Within PBEsol, neutral H at an interstitial site in β-quicksilver (32-atom cell, μ_i = μ_i(pure element)) is found to have a ΔE_f of 0.72 eV. Mg₂BaAs₂ [I4/mmm, #139] was studied in HISS+SOC, where its calculated direct band gap equals 1.869 eV. Within TM, Mn substituting for Cr in CrTaC2 [R-3m] (14.3% Mn) is found to have a mean density of states in a window of roughly ±0.4 eV centred on E_F of 0.434 states/eV per atom, a spin polarisation near the Fermi level of 22.40 %, a net spin magnetic moment per cell of 13.51 μ_B and a maximum atom-resolved spin moment of 2.306 μ_B. Within r2SCAN, Se on the Te site (next to 1 Cd and 3 Zn) in Zn₂Cd₂S₃Te [P3m1, #156] (1 out of 6) is found to have a lattice parameter a of 4.075 angstrom, a lattice constant c of 27.07 angstrom, a mean dopant-site bond length (CN = 4) of 2.491 angstrom and a per-atom volume change ΔV/V_0 of -1.034 %.